Sr2FeO3 [Immm] by PBEsol -> net spin moment 0.4 μ_B/atom